Calculated properties

monoclinic PbMgSe2 [Cm] | r2SCAN | crystal density: 6.471 g/cc | average distance from each atom to its closest neighbor: 2.828 Å | lattice parameter a: 14.32 Å | lattice parameter b: 8.280 Å | c: 7.145 Å | β (conventional cell): 109.3 deg
orthorhombic CaCd2SSe2 [Imm2] | HSE06 | crystal density: 4.234 g/cc | average distance from each atom to its closest neighbor: 2.647 Å | lattice parameter a: 4.360 Å | lattice parameter b: 4.406 Å | c: 18.58 Å | average Ca-site bond length (4 nearest neighbors): 2.764 Å